Computed values

Crystal, Space group, Case, Functional, Remark, Result
aqueous Si-Si cleavage reaction between HF and the SiH(SiH₃)₂-SiH₃ cluster model of silicon, -, "3 further explicit waters, etchant at 1 mol/L, direct path with no adduct", DLPNO-CCSD(T)/CBS//B3LYP-D4 plus ωB97M-V/SMD solvation, this method missed its lab check, "Gibbs energy barrier at 25 °C (largest rise from the reactants or any minimum reached first) 135.5 kJ/mol; log10 of the Eyring rate per bond in s⁻¹ (25 °C, 1 mol/L of etchant) -10.9"
trigonal NbLiO₃, -, point defect Mg_Nb, r²SCAN with HSE06 band edges, the host's gap is unsure; the carriers probably lie mostly on the host's atoms, transition level above valence band (+2/+1) 1.04 eV; transition level below conduction band (+2/+1) 3.99 eV; transition level above valence band (+1/-3) 1.73 eV; transition level below conduction band (+1/-3) 3.30 eV
Rh, "Fm3̄m, no. 225", "free-standing (110) slab, 1.75 nm thick,, 13 atomic layers, 300 K, current along [001]", PBEsol + non-self-consistent spin-orbit coupling on rescaled r²SCAN geometries, not checked against measurements; functionals differ widely on its moments, ballistic conductance per width (Fermi level shifted by -0.2 eV) 27.9 G₀/nm; ballistic conductance per width (Fermi level shifted by -0.1 eV) 29.2 G₀/nm; ballistic conductance per width (Fermi level shifted by +0.1 eV) 29.8 G₀/nm; ballistic conductance per width (Fermi level shifted by +0.2 eV) 34.2 G₀/nm
"F-exchanged OH,H-co-terminated Si(100)-(2×1) (one OH and one H per dimer, every OH on the same side of the row) with 2.5 OH per nm² converted to F", -, "removal of one surface atom as SiF2(g), 1.18 nm² cell", r²SCAN+rVV10, not checked against measurements; an upper bound, "removal energy (at the easiest site found, with any ligands taken from the surface) 5.21 eV"
compacted SiO₂ glass, -, "one Kr atom, at one cell's lowest site, centred 2.77 Å from the nearest atom of the undisturbed glass, closest contact Kr to O 2.93 Å", PBE0-D3(BJ) on r²SCAN+rVV10 geometries, not checked against measurements; the glass is a bond-switching model, "solution energy (from the free gas, negative if bound) 0.32 eV"
bixbyite In₂O₃, "Ia3̄, no. 206", point defect Mgᵢ, DD-RSH-CAM + a hydrogenic model with r²SCAN's band mass, a lower state may be missing; the host's gap may be too wide; this method missed its lab check, transition level above valence band (+2/+1) 3.58 eV; transition level below conduction band (+2/+1) 0.10 eV; transition level above valence band (+1/0) 3.65 eV; transition level below conduction band (+1/0) 0.03 eV
an isolated pair of neutral Te and Tl atoms, -, "lowest electronic state found, classical scattering by the repulsive part of the potential, Tl striking Te at rest, by laboratory energy", scalar-relativistic r²SCAN, not checked against measurements, nuclear stopping cross section (at 260 eV) 734 eV Å²; nuclear stopping cross section (at 781 eV) 1460 eV Å²; nuclear stopping cross section (at 2602 eV) 2860 eV Å²; nuclear stopping cross section (at 7805 eV) 4780 eV Å²
the gas-phase reaction Al(N(CH3)2)2(dmap) → AlH(N(CH3)2)(dmap) + CH3NCH2, -, dmap: 1-dimethylamino-2-propoxide, transition-state theory on ωB97M-V//PBE0-D3(BJ) with Lindemann falloff, this method missed its lab check on main-group rates, "log10 of the rate constant in s⁻¹ (300 °C, in 100 Pa of N2) -6.7"
periodic bulk crystal of HfF₄, C2/c, etch reaction HfF4(s) + 2 H2(g) → HfH2F2(g) + 2 HF(g), RPBE//r²SCAN+rVV10, only r2SCAN+rVV10 has a lab check's verdict, overall reaction energy per atom removed 4.65 eV
gas-phase ion-pair formation e⁻ + BF3(SMe2) → BF3⁻ + Me2S⁺ + e⁻, -, -, r²SCAN-D4//ωB97X-D3(BJ), not checked against measurements, thermochemical threshold energy at 0 K 9.27 eV
w-GaN:Gd with Gd at 4.17% of cation sites, -, "stress-free, one quasi-random Ga46Gd2N48 cell, uniform polarization reversal through the layered hexagonal structure", DFT (PBEsol), -, spontaneous polarization (half the charge switched along c) 130.8 μC/cm²
wurtzite-phase ZnO in which sulfur occupies 4.17% of the anion positions, -, "stress-free, Zn48O46S2 cell, single domain", r²SCAN+rVV10, not checked against measurements, elastic constant C11 205 GPa; elastic constant C12 128 GPa; elastic constant C13 114 GPa; elastic constant C33 220 GPa; elastic constant C44 36 GPa
the aqueous oxidation of the In-Sb bond of InCl2(H2O)-SbH2 (a cluster model of InSb) by Br2, -, "3 further explicit waters, etchant at 1 mol/L, an alternative to the lowest path found, multistep oxidation", LC-ωPBE-D3(BJ)/SMD//B3LYP-D4, "this method missed its lab check; rough, as a constrained structure stands in for a saddle; the vibrations don't confirm a saddle; the metal has fewer neighbors than in many solids, so may react far more easily than its film; the metal may hold too few waters; ωB97M-V's barriers on metals are below measured ones", Gibbs energy barrier at 25 °C (largest rise from the reactants or any minimum reached first) 46.6 kJ/mol
"aqueous cleavage of the Si-H bond of SiH-H on an edge of a ten-atom cage cut from silicon and capped with H, as on a (100) face (a cluster model of silicon) by HF", -, "3 further explicit waters, etchant at 1 mol/L, associative path", r²SCAN-D4/SMD//B3LYP-D4, this method missed its lab check, "Gibbs energy of the reactant complex relative to the separated reactants (25 °C) 28.3 kJ/mol; Gibbs energy of the intermediate relative to the separated reactants (adduct, 25 °C) 75.2 kJ/mol; Gibbs energy of the second transition state relative to the separated reactants (Si-H breaks and H transfer, 25 °C) 69.4 kJ/mol; Gibbs energy of the product complex relative to the separated reactants (25 °C) -21.7 kJ/mol"
bare W(110) surface, -, "isopropoxodimethylaluminium adsorbed on a full inhibitor layer of aniline (bound by aniline → C6H6N* + ½ H2; 2.0 per nm²), 1.48 nm² cell", optB88-vdW//r²SCAN+rVV10, not checked against measurements, molecular adsorption energy (negative if bound) -1.46 eV
Al adatom on freestanding h-BN monolayer with one missing hexagonal ring (six atoms), -, "where it lands, in a periodic sheet of 66 atoms", r²SCAN+rVV10, -, highest filled level relative to the vacuum (on the atom's side) -5.15 eV; lowest empty level relative to the vacuum (on the atom's side) -4.00 eV